DFT results

r2SCAN on HSE06 geometries gives F_i-Al_Zr in monoclinic ZrO2 (charge -1, spin 1/2, about C1 symmetry, nucleus: Zr with 8 O at 2.05 to 2.36 Å, 2.23 Å from the atom with the most spin) (remark: this charge is never the stable one; the isotropic part is numerically unsure by about 3 MHz; the isotropic part lacks core polarization; in a test radical the isotropic part was over 25% off the all-electron value) an isotropic ⁹¹Zr hyperfine coupling a of 12.2 MHz.